Simulation summary

| formula | case | theory | remark | XPS chemical shift of Ta 4f7/2 from the substrate component [eV] |
|---|---|---|---|---|
| structurally distorted (100)-oriented cubic TaN with a bare surface | surface Ta atom (bonded to 5 N, and to C of the adsorbate; 0.6 Å below the adsorbate-free surface's top heavy atom) beside intact adsorbed pyridine, coverage 0.65 × 10¹⁴ cm⁻² | PBEsol ΔSCF on r2SCAN+rVV10 geometries | its lab check passed, but had no case like this; the thin slab distorts; the surface is metastable, as it has a lower form; the slab is probably too thin, so it may be 0.4 eV off | -0.21 |